Calculated properties

MgCu4Zn3 (P4/mmm) by r²SCAN -> free-carrier plasma energy without interband screening 8.96 eV, smallest eigenvalue of the unscreened plasma frequency tensor 8.77 eV, lowest plasmon energy 13.05 eV, localised surface plasmon Q factor (−ε1/ε2) for 633 nm light 5.2, αs (opaque sample) 19 %, visible transmittance T_vis at a film thickness of 10 nm 52 %
CsCuMgF6 (Imma) by r²SCAN -> mean Bader atomic volume of cesium 36.1 Å3, mean Bader atomic volume of copper 6.9 Å3, mean Bader atomic volume of magnesium 4.4 Å3, mean Bader atomic volume of fluorine 14.2 Å3